First-principles data

[r2SCAN+D3(BJ)] (010)-oriented orthorhombic Mo₂WNbTa₂ surface (space group Cmm2), thickness t = 6.9 Å: D(E) averaged from about 0.2 eV below to about 0.2 eV above EF = 0.914 states/eV per atom
[LDA (VWN)] (010)-oriented orthorhombic NbTiSi₂ surface (space group Immm), thickness t = 9.1 Å: D(E) averaged from about 0.2 eV below to about 0.2 eV above EF = 0.630 states/eV per atom
[optB88-vdW] In (space group I4/mmm), (001) surface, 13.7 Å film (remark: doubtful): D(E) averaged from about 0.2 eV below to about 0.2 eV above EF = 0.503 states/eV per atom
[AM05] orthorhombic VTiSi₄ (space group Amm2): D(E) averaged from about 0.2 eV below to about 0.2 eV above EF = 0.507 states/eV per atom
[DFT-PBEsol] (001)-oriented orthorhombic perovskite SRO surface, thickness t = 11.1 Å: D(E) averaged from about 0.2 eV below to about 0.2 eV above EF = 0.925 states/eV per atom
[DFT (r2SCAN)] (10-10)-oriented hexagonal InPd₂La surface (space group P6₃/mmc), thickness t = 8.0 Å: D(E) averaged from about 0.2 eV below to about 0.2 eV above EF = 0.607 states/eV per atom
[DFT (r2SCAN)] rock-salt cadmium oxide (remark: doubtful): D(E) averaged from about 0.2 eV below to about 0.2 eV above EF = 0.016 states/eV per atom
[DFT-PBEsol] CsCl-type AgLi (space group Pm-3m): D(E) averaged from about 0.2 eV below to about 0.2 eV above EF = 0.292 states/eV per atom
[DFT-PBEsol] (100)-oriented monoclinic Cu₅Ni₂ surface (space group C2/m), thickness t = 8.2 Å: D(E) averaged from about 0.2 eV below to about 0.2 eV above EF = 0.686 states/eV per atom
[r2SCAN+rVV10] (001)-oriented tetragonal Al₂Ti surface (space group I4₁/amd), thickness t = 18.2 Å: D(E) averaged from about 0.2 eV below to about 0.2 eV above EF = 0.425 states/eV per atom
[DFT (r2SCAN)] tantalum nitride (TaN), (11-20) film, thickness of about 7 Å, with substitution of the outermost Ta by Mo: D(E) averaged from about 0.2 eV below to about 0.2 eV above EF = 0.342 states/eV per atom, electron spin polarization in an energy window around EF = -51.51 %, largest local spin magnetic moment μ_spin = 0.342 μB
[DFT (LDA)] TiNbGe2 (space group Cmmm), (100) surface, 7.2 Å film: D(E) averaged from about 0.2 eV below to about 0.2 eV above EF = 0.957 states/eV per atom
[DFT (LDA)] PtMo, (001) film, ~10 Å thick ({10-10} of the parent hexagonal lattice), outermost Pt replaced by Ir: D(E) averaged from about 0.2 eV below to about 0.2 eV above EF = 0.819 states/eV per atom
[DFT (r2SCAN)] hexagonal Ni₃Cr (space group P-6m2): D(E) averaged from about 0.2 eV below to about 0.2 eV above EF = 1.166 states/eV per atom, mean magnitude of the group velocity on the Fermi surface = 2.884 10⁵ m/s, electron spin polarization in an energy window around EF = -35.79 %, largest local spin magnetic moment μ_spin = 0.700 μB
[PBE+D3(BJ)] 2H-lanthanum dibromide: D(E) averaged from about 0.2 eV below to about 0.2 eV above EF = 1.466 states/eV per atom
[DFT-PBE] (11-20)-oriented WC-type vanadium nitride surface, thickness t = 4.1 Å: D(E) averaged from about 0.2 eV below to about 0.2 eV above EF = 1.070 states/eV per atom
[DFT-PBE] NaCl-type terbium monoselenide: D(E) averaged from about 0.2 eV below to about 0.2 eV above EF = 5.062 states/eV per atom, mean magnitude of the group velocity on the Fermi surface = 0.592 10⁵ m/s, electron spin polarization in an energy window around EF = -93.97 %, largest local spin magnetic moment μ_spin = 5.653 μB; vs observed: ordered moment = 7.5 μB (for Tb, 4.2 K)
[DFT-PBEsol] (001)-oriented orthorhombic Nb₂Ti₃N₅ surface (space group Immm), thickness t = 7.6 Å: D(E) averaged from about 0.2 eV below to about 0.2 eV above EF = 0.507 states/eV per atom
[DFT (r2SCAN)] CuAl3 (space group Pm-3m): D(E) averaged from about 0.2 eV below to about 0.2 eV above EF = 0.341 states/eV per atom, mean magnitude of the group velocity on the Fermi surface = 13.27 10⁵ m/s
[DFT-PBEsol] (11-20)-oriented trigonal WTaN₂ surface (space group P3m1), thickness t = 7.6 Å (remark: doubtful: the cells may differ in a second way, such as a distortion that only some of them made, so their differences needn't come from the stated change): D(E) averaged from about 0.2 eV below to about 0.2 eV above EF = 0.451 states/eV per atom
[DFT (r2SCAN)] PtPd3Ni2Si3 (space group Amm2), (010) surface, 15.8 Å film: D(E) averaged from about 0.2 eV below to about 0.2 eV above EF = 0.262 states/eV per atom
[DFT (r2SCAN)] (100)-oriented orthorhombic SnCuAg₂ surface (space group Pmn2₁), thickness t = 4.6 Å: D(E) averaged from about 0.2 eV below to about 0.2 eV above EF = 0.470 states/eV per atom
[DFT-PBE] (10-11)-oriented 3R-calcium disilicide surface (space group R-3m), thickness t = 12.9 Å: D(E) averaged from about 0.2 eV below to about 0.2 eV above EF = 0.413 states/eV per atom
[r2SCAN+D3(BJ)-ATM] monoclinic VWS₄ (space group C2/m), sheet, number of layers: 4: D(E) averaged from about 0.2 eV below to about 0.2 eV above EF = 0.433 states/eV per atom